Simulation summary

PtSeTe [P3m1], (11-20) surface, 3.9 Å film by DFT (PBE) => ionization potential 4.69 eV
GaAlP₂ (112̄0) surface [P3m1], film 9.6 angstroms in thickness by DFT (r2SCAN) => ionization potential 5.86 eV
wurtzite CdTe (101̄0) surface, film 12.1 angstroms in thickness by PW91 => ionization potential 5.28 eV [experimental value: CdTe (F-43m): ionisation energy 5.8 eV]
CsCl-type CsH [Pm-3m], (110) surface, 10.9 Å film by PBE+D3(BJ) => ionization potential 2.79 eV
zinc-blende AlP (110) surface [F4̄3m], film 7.8 angstroms in thickness by DFT (PBE) => ionization potential 5.77 eV
Mo₂Se₃Te, 2D sheet by DFT (PBEsol) => ionization potential 5.16 eV
trirutile MgTa₂O₆ (001) surface, film 18.4 angstroms in thickness by SCAN => ionization potential 7.80 eV
α-quartz GeO₂ (0001) surface [P3₁21], film 9.6 angstroms in thickness by DFT (r2SCAN) => ionization potential 8.73 eV
MgCd₃ZnTe₅ (112̄0) surface [R3m], film 6.8 angstroms in thickness by PBEsol+D3(BJ) => ionization potential 5.28 eV
Ge₃H, 2D sheet, chlorine replacing the outermost hydrogen by DFT (PBEsol) => ionization potential 5.83 eV
Ga2BSbAs2 [P3m1], (11-20) surface, 3.9 Å film by HSEsol => ionization potential 5.62 eV
InGaAlAs3 [P3m1], (11-20) surface, 4.1 Å film by r²SCAN+rVV10 => ionization potential 5.56 eV
Sn₂AsPCl₂ [Pm], 2D sheet, 2-layer by SCAN (remark: doubtful) => ionization potential 4.68 eV
TiPdSi (110) surface [F4̄3m], film 8.2 angstroms in thickness by DFT (PBEsol) => ionization potential 4.18 eV
Ge₅Si₂C (112̄0) surface [P3m1], film 3.8 angstroms in thickness by DFT (PBEsol) => ionization potential 4.99 eV
InGaSSe [R3m], 2D sheet, 2-layer by r²SCAN+D4 (remark: doubtful) => ionization potential 6.01 eV